Computed values

When the band of the O-H stretch of weakly hydrogen-bonded OH bonded to Hf and Si (one mode per cell) at the reacting site after the step O-HfCl3* + N2H4 → O-HfCl2(NHNH2)* + HCl (earlier: HfCl4 binds at O-H and loses Cl as HCl) on hydroxylated α-cristobalite SiO2(101) (single silanols, 4.9 OH/nm²) (simulation cell of 1.6 nm²) is calculated with DFT (PBEsol) (remark: not checked against measurements; the product may have lower forms), the surface-normal component of the infrared intensity per cell is 2.5 km/mol.

When the band of the umbrella of SiH3 bonded to Si (mixed with the umbrella of SiH3 bonded to Ge; one mode per cell) at the reacting site after the step Si2H6(g) → SiH3* + SiH3* (at neighbouring atoms of two dimers in one row (bare Si and bare Ge)) on otherwise H-covered Si(001)-2×1 (2.4 nm² cell) is calculated with DFT (PBEsol) (remark: not checked against measurements; the product may have lower forms; rough, from few k-points), the in-plane infrared intensity Ix + Iy per cell is 250 km/mol.